Calculated properties

At the DFT (r2SCAN) level, SrLa2F8 (space group Cm) shows a position of the strongest infrared absorption band of 249 1/cm, an intensity of the strongest infrared line of 688 km/mol, a total infrared intensity of 3187 km/mol and an ωLO,max of 457 1/cm.
According to r²SCAN and HSE06, Nd2CuO4 (neodymium cuprate) (space group Cmce) has a position of the strongest infrared absorption band of 244 1/cm, an intensity of the strongest infrared line of 1609 km/mol, a total infrared intensity of 5428 km/mol and an ωLO,max of 736 1/cm.